Formula & Symmetry & System & Functional & Remark & Result \\
\hline
Al1 Hf4 P1 & #124 & - & r2SCAN & - & DOS within ~0.4 eV of E$_{F}$ 0.543 states/eV per atom \\
Ca1 Cu2 O3 & #59 & lead atom occupying a copper lattice site ($\mathrm{Pb_{Cu}}$), 1 out of 16 & PBEsol & - & DOS within ~0.4 eV of E$_{F}$ 0.294 states/eV per atom \\
Bi2 Mg1 N8 Sb2 Zn3 & #1 & - & PBEsol & - & ΔE$_{mix}$ vs. Pmn21 Mg$_{2}$BiSbN$_{4}$ and Pmn21 Zn$_{2}$BiSbN$_{4}$ 1.489 meV/atom \\
Hg4 S1 Te6 Zn3 & #8 & - & PET-MAD-S 1.6 (machine-learned potential) & - & Debye temperature from elastic constants 171.5 K \\
Rb2 S1 Sb2 Se3 & #1 & bismuth atom occupying a selenium lattice site ($\mathrm{Bi_{Se}}$) (site 2 of 3), 1 out of 12 & r2SCAN+D3(BJ) & - & calculated widest band gap in the vicinity of the Fermi level 0.903 eV; calculated E$_{LUMO}$ − E$_{HOMO}$ 0.585 eV \\
Al3 As7 Ga2 In2 & #8 & antimony atom occupying an arsenic lattice site ($\mathrm{Sb_{As}}$) (site 3 of 4), 1 out of 14 & r2SCAN & - & energy of substitution 0.83 eV \\
Co4Cu & I4/m & (100) surface, 8.2 Å film & r2SCAN & - & mean distance to the closest neighbouring atom 2.404 Å; geometric slab thickness excluding atomic radii 7.502 Å; shortest nearest-neighbor distance 2.343 Å \\
AuSb & Pnma & (100) surface, 12.3 Å film & r2SCAN & - & DOS within ~0.4 eV of E$_{F}$ 0.393 states/eV per atom \\
Al1 As3 B1 Ga1(100) slab & #44 & 3.8 Å thick & r2SCAN+D3(BJ) & - & surface formation energy 0.75 J/m² \\
Bi5 Sb1 Te9 & #156 & zirconium atom occupying a bismuth lattice site ($\mathrm{Zr_{Bi}}$) (site 4 of 5), 1 out of 15 & PET-OMat-S+D3(BJ) (machine-learned potential) & - & energy of substitution -1.13 eV \\
Ga1 Hf2 Zn2(110) slab & #65 & 4.0 Å thick & mTASK & - & DOS within ~0.2 eV of E$_{F}$ 0.427 states/eV per atom \\
Ni4Cu3Al & I4/mmm & - & HSE06 & - & DOS within ~0.2 eV of E$_{F}$ 0.350 states/eV per atom \\
Li3NbO4 & I4/mmm & (100) surface, 6.1 Å film & PET-OMat-S (machine-learned potential) & - & surface formation energy 0.62 J/m² \\
Co1 P2 Sr1 V1(100) slab & #119 & 3.8 Å thick & PBEsol & - & surface formation energy 1.48 J/m² \\
Co1 Ni5 Rh4(110) slab & #12 & 10.5 Å thick & HSE06 & doubtful: it includes the strain energy of another functional's geometry & surface formation energy 2.09 J/m² \\
S1 Te1 Y2 & #160 & - & MACE-MPA-0 (machine-learned potential) & - & modulus of rigidity (Hill average) 47.32 GPa; Young's modulus (Voigt–Reuss–Hill average) 117.6 GPa; second-order elastic constant C$_{11}$ 129.6 GPa; second-order elastic constant C$_{12}$ 41.49 GPa; second-order elastic constant C$_{13}$ 52.14 GPa; second-order elastic constant C$_{33}$ 134.5 GPa \\
Li1 Ru1 Si1 Ta1(110) slab & #216 & 19.1 Å thick & r2SCAN+SOC & - & WF 3.61 eV \\
Br6 Hg2 K1 Na1 & #148 & - & r2SCAN+SOC & doubtful: it includes the strain energy of another functional's geometry & heat of formation -1.18 eV atom⁻¹ \\
Pt3 Zn2 & - & (0001)-cut slab, ~11 Å thick ({111} of the parent cubic lattice) & LDA & - & calculated energy band gap 0.00 eV \\
In1 Mg1 Rh1 Zr1 & #216 & neutral antisite magnesium on the rhodium sublattice ($\mathrm{Mg_{Rh}}$), pure-element reservoirs, 32-atom supercell & optB88-vdW & doubtful: it includes the strain energy of another functional's geometry & formation energy 3.38 eV \\
Sc4Pt2AuAg & R-3m & (11-20) surface, 4.7 Å film & LDA & - & DOS within ~0.2 eV of E$_{F}$ 0.848 states/eV per atom \\
Co2 Ir1 Pt1(100) slab & #129 & 7.4 Å thick & HSE06 & - & calculated energy band gap 0.00 eV \\
SrMgPd2Ga & I-4m2 & Zn substituting for Ga, 1 in 5 & MS-B86bl & - & DOS within ~0.4 eV of E$_{F}$ 0.431 states/eV per atom \\
α-VIr(100) slab & - & 11.5 Å thick & r2SCAN & - & surface formation energy 3.46 J/m² \\
Mg2 S3 Se2 Te1 Zn4 & #8 & - & MACE-MPA-0 (machine-learned potential) & - & bulk modulus B 52 GPa \\
C1 N1 & #58 & beryllium atom occupying a nitrogen lattice site ($\mathrm{Be_{N}}$), 6.25% Be-doped & HSE06 & - & calculated widest band gap in the vicinity of the Fermi level 2.556 eV; calculated E$_{LUMO}$ − E$_{HOMO}$ 1.186 eV; total magnetic moment per cell 1 Bohr magnetons; maximum spin magnetic moment on a single atom 0.250 Bohr magnetons \\
Mo3 V1 & - & (010)-cut slab, t$_{film}$ ≈ 9 Å, surface ∥ parent {110}_cubic, outermost V → Ta & vdW-DF3-opt2 & - & DOS within ~0.2 eV of E$_{F}$ 0.730 states/eV per atom \\
Ni4 Pd4 Pt1 & #139 & - & LDA & doubtful: it includes the strain energy of another functional's geometry & ΔE$_{mix}$ vs. I4/mmm Pd$_{4}$Ni$_{5}$ and I4/mmm Pd$_{4}$Pt$_{5}$ 0.347 meV/atom \\
Ti2Ni2CuAl5 & P4/mbm & (100) surface, 4.3 Å film & PBEsol & - & WF 4.30 eV \\
Ga1 Ni1 V1(11$\bar{2}$0) slab & #187 & 8.1 Å thick & r2SCAN & - & WF 4.78 eV \\
Hf3Zr4VN8 & R-3m & neutral Zr vacancy (site 2 of 2), 32-atom cell & r2SCAN & - & DOS within ~0.4 eV of E$_{F}$ 0.252 states/eV per atom; spin polarization ratio near the Fermi energy 5.63 %; total magnetic moment per cell 4.322 Bohr magnetons; maximum spin magnetic moment on a single atom 1.865 Bohr magnetons \\
La1 Ni1 Sb1 & #194 & - & WC & - & DOS within ~0.2 eV of E$_{F}$ 0.532 states/eV per atom \\